DFT results

Pb3SnS2Se2 (Pmmm) was studied in revPBE, where its formation energy equals -0.47 eV per atom.
Within PBE+D3, ordered GaP0.5As0.5 (No. 160) is found to have a formation energy of -0.39 eV per atom.
Within PET-OMat-S (machine-learned potential), RhPt2Ni (No. 156) is found to have a formation energy of 0.03 eV per atom.
Within PBE+D3, Cu6GaBi (No. 25) (remark: doubtful: it includes the strain energy of another functional's geometry) is found to have a formation energy of 0.04 eV per atom.
Fe2Co4ZnSi (No. 166) was studied in DFT (PBEsol), where its formation energy equals -0.27 eV per atom.
ZrNbMoN3 (P21/m) was studied in DFT (PBE) (remark: doubtful: it includes the strain energy of another functional's geometry), where its formation energy equals -1.08 eV per atom.
Within PBEsol+D3, Cu6AlGe (No. 25) (remark: doubtful: it includes the strain energy of another functional's geometry) is found to have a formation energy of -0.14 eV per atom.
Pb2HfNbO6 (No. 225) was studied in MACE-MPA-0 (machine-learned potential), where its formation energy equals -2.38 eV per atom.
In3GaP3Sb (No. 25) was studied in PET-OMat-S (machine-learned potential), where its formation energy equals -0.19 eV per atom.
Ba3Au2O6 (I4/mmm) was studied in MACE-MPA-0 (machine-learned potential), where its formation energy equals -1.57 eV per atom.
Within MACE-MPA-0 (machine-learned potential), TaNiAl2 (No. 119) is found to have a formation energy of -0.24 eV per atom.
ordered In0.5Al1.5O3 (No. 146) was studied in DFT (PBEsol), where its formation energy equals -2.66 eV per atom.
Within WC, ordered Sc0.5Ga0.5N (No. 123) is found to have a formation energy of -1.03 eV per atom.
NiCoSi4 (No. 123) was studied in DFT (PBEsol), where its formation energy equals -0.56 eV per atom.
Within optB88-vdW, OsIrSe4 (No. 10) (remark: doubtful: it includes the strain energy of another functional's geometry) is found to have a formation energy of -0.09 eV per atom.
Within DFT-LDA, TaNbS5 (No. 6) (remark: doubtful: it includes the strain energy of another functional's geometry) is found to have a formation energy of -0.74 eV per atom.